Computed values

HSE06 run on elemental silicon (Si), As–F defect pair (As(Si)–F(i)), net spin 0 μB at charge +2 and 1 μB at charge +1 (remark: one charge is never the lowest (negative U); the pair isn't bound at some charges) finished: transition level ε(+/2+) measured from the VBM = 0.70 eV, transition level ε(+/2+) measured down from the CBM = 0.44 eV
HSE06 run on silicon carbodiimide nitride (Si2CN4) (space group Aea2), Er replacing Si (remark: the host's gap may be too narrow; not checked against measurements; 4f levels left out) finished: transition level ε(-/3+) measured from the VBM = 0.73 eV, transition level ε(-/3+) measured down from the CBM = 5.05 eV
G₀W₀@r²SCAN + r²SCAN relaxation energies run on ZrSiO4 (space group I41/amd), interstitial Ru (remark: a lower state may be missing; less sure for a partly filled d or f shell; an unsure finite-size correction; the host's gap may be too narrow; not converged with the cell's size; not checked against measurements) finished: transition level ε(2+/3+) measured from the VBM = 2.13 eV
DD-PBE0 on r²SCAN geometries run on normal-density amorphous SiO2 prepared by bond switching with a single La interstitial, mean over cells' lowest sites (remark: not checked against measurements; the glass is a bond-switching model) finished: transition level ε(2+/3+) measured from the VBM = 5.05 eV, transition level ε(+/2+) measured from the VBM = 5.38 eV, transition level ε(0/+) measured from the VBM = 7.90 eV
DD-r²SCAN run on rutile GeO2 (space group P42/mnm), Cd on Ge's site, net spin 2 μB at charge 0 and 1 μB at charge -1 finished: acceptor ionization energy (-/0) = 1.21 eV, transition level ε(-/0) measured down from the CBM = 3.79 eV
r²SCAN+rVV10 + spin-orbit coupling run on Nb on Mo's site beside Cl on S's site in free-standing monolayer 2H-MoS2 (remark: such values missed their lab check) finished: acceptor ionization energy (-/0) = 1.99 eV, transition level ε(-/0) measured down from the CBM = -0.26 eV, (0/-1) charge transition level relative to the vacuum level = -4.13 eV
DD-RSH-CAM run on zinc monoselenide (ZnSe), Re replacing Zn (remark: spin-orbit coupling matters here, and is left out; less sure for a partly filled d or f shell; a charge may not be stable) finished: transition level ε(2+/3+) measured from the VBM = 0.21 eV, transition level ε(2+/3+) measured down from the CBM = 2.87 eV
r2SCAN run on monoclinic HfO2 (space group P21/c), C on O's site next to Nb on Hf's site, in its lowest form at each charge (remark: its two charges lie on unlike sites or axes; not checked against measurements) finished: transition level ε(-/2+) measured from the VBM = 1.87 eV, ∂(ε(+2/-1) − E_VBM)/∂P = 6 meV/GPa, pressure derivative of the (+2/-1) level depth below the conduction-band minimum = 0 meV/GPa